Simulation summary

When the (103) surface of BaLa2S2F4 [I4/mmm] is calculated with r2SCAN, the surface energy is 0.60 J/m².

We ran r2SCAN+rVV10 on the (11-20) surface of Te4I [R-3m] and found that its surface energy is 0.18 J/m².

We ran r2SCAN on the Al₂GeS (001) surface [I-42d] and found that its surface energy is 0.98 J/m².

When the Pb₂Ce₂N₂Se₃ (0001) surface [R-3m] is calculated with r2SCAN (remark: may be polar), the surface energy is 1.12 J/m².

When the Y₂InThN₂ (10-10) surface [P6₃/mmc] is calculated with PBEsol, the surface energy is 1.23 J/m².

When the LiBeP (11-20) surface [R3m] is calculated with r2SCAN, the surface energy is 0.70 J/m².

We ran r2SCAN on the Sr₄IrO₆ (11-20) surface [R-3c] and found that its surface energy is 0.90 J/m².

We ran r2SCAN on the HgIn₂SnP₄ (101) surface [I-42m] and found that its surface energy is 0.68 J/m².

We ran r2SCAN on the Ba₄Pb₃Ti₄Nb₄O₂₄ (10-10) surface [P-3m1] and found that its surface energy is 0.96 J/m².

Experimentally, CaF2 (fluorite, Fm-3m) has a surface energy of 0.45 J/m² (controlled cleavage). When the cotunnite-type CaF₂ (010) surface is calculated with r2SCAN, the surface energy is 0.74 J/m².

We ran r2SCAN+rVV10 on the (0001) surface of TeS2 [P-3m1] and found that its surface energy is 0.16 J/m².

We ran r2SCAN on the (11-22) surface of hexagonal La2O3 [P-3m1] and found that its surface energy is 1.00 J/m².

We ran r2SCAN on the epsilon-Cu₃Sn (010) surface [Pmmn] and found that its surface energy is 1.00 J/m².

We ran r2SCAN+rVV10 on the (10-1) surface of InGeTe2 [P21/c] (remark: perhaps lowered by a distortion) and found that its surface energy is 0.27 J/m².

When the ordered Cd₀.₅Zn₀.₅Br₂ (100) surface [I4₁cd] is calculated with r2SCAN+rVV10, the surface energy is 0.24 J/m².

We ran r2SCAN on the ScNbO₄ (010) surface [Pnc2] and found that its surface energy is 1.57 J/m².

When the PbSiF₆ (102) surface [P4₂/mcm] is calculated with r2SCAN+rVV10, the surface energy is 0.41 J/m².

We ran r2SCAN+U on the (100) surface of NiCr2O7 [P21] and found that its surface energy is 0.37 J/m².

We ran PBEsol on the Ta₃Os (001) surface [P4/mmm] and found that its surface energy is 3.30 J/m².

When the ordered Ag₄Br₀.₅Cl₀.₅ (001) surface [Amm2] is calculated with r2SCAN, the surface energy is 0.04 J/m².

When the (11-24) surface of WReSi2 [P-6m2] is calculated with r2SCAN, the surface energy is 2.72 J/m².

We ran PBEsol on the (331) surface of C15 ZrCr2 [Fd-3m] (no spin) and found that its surface energy is 3.00 J/m².

We ran r2SCAN on the Li₃AuZnAlAs₃ (310) surface [C222₁] (another cut) and found that its surface energy is 0.56 J/m².

We ran r2SCAN+rVV10 on the (010) surface of Cs4Te3S3 [P21] (remark: may be polar) and found that its surface energy is 0.31 J/m².